Computed values

We ran transition-state theory on optB88-vdW//r²SCAN+rVV10 (no better than guessing on published processes) on the initial uptake of bis(ethylcyclopentadienyl)ruthenium after the inhibitor butylphosphonic acid (100 Pa; a full layer wherever it stays) on bare TiN(100) versus methylated amorphous SiO2 (a model of SiOCH), with 2.8 Si-CH3 and 1.4 OH per nm² (precursor at 10 Pa) (remark: r2SCAN+rVV10 missed its lab check on sticking probabilities; first steps on ideal surfaces, not a film's selectivity; one patch of a glass that a learned potential made; the slab may have a lower form; this approach missed its lab check on selectivity; uptake on TiN(100) may be too low) and found that its log10 of the uptake rate on TiN(100) over that on SiOCH at 150 °C is -94.2, its log10 of the uptake rate on TiN(100) over that on SiOCH at 250 °C is -76.4 and its log10 of the uptake rate on TiN(100) over that on SiOCH at 350 °C is -64.2.